Compound, Symmetry, Case, Functional, Result
P2Te, P21/m, -, r2SCAN+D3(BJ), formation enthalpy 0.11 eV/atom
ε-Cu3Sn, Pmmn, "under biaxial strain of -3.6% in the (010) plane, other dimensions fixed", r2SCAN, mean NN distance 2.556 angstrom; shortest bond length from Sn to its first coordination sphere 2.622 angstrom; longest Sn bond length in the first coordination shell 2.743 angstrom